First-principles data

In2Ga5AlN8 (P3m1) was studied in DFT-HSE06, where its calculated Eg (direct) equals 1.406 eV.
TiZr4 (I4/m) was studied in HSEsol, where its volume equals 21 Å³ per atom.
AuCrS2 (R-3m) (+2% (10-10) biaxial strain, out-of-plane dimension fixed) was studied in r2SCAN50, where its net spin moment equals 0.0 Bohr magnetons per atom.
CdAlBiSe (R3m) was studied in DFT-HSE06, where its calculated bandgap energy equals 0.4 eV.